At the ωB97X-D3(BJ) level, the reactant complex of the gas-phase reaction Al(CH3CH(CH3)O)(CH3)2 + Si(NH2)4 → Al(CH3CH(CH3)O)(CH3)(NH2) + Si(CH3)(NH2)3 (singlet; second reactant: a molecular model of an amino group; surface modeled: silicon nitride) shows a Si-C distance (bond that the reaction forms) of 3.71 Å and a Si-C Mayer bond order (bond that the reaction forms) of 0.00.

At the ωB97X-D3(BJ) level, the gas-phase TS connecting the reactants Al(CH₃)₃ and SiH(OSiH₃)₃ with the products AlH(CH₃)₂ and Si(CH₃)(OSiH₃)₃ (singlet path; second reactant: a molecular model of a hydride; surface modeled: silica) shows a Si-C distance (forming bond) of 2.08 Å and a Si-C Mayer bond order (forming bond) of 0.67.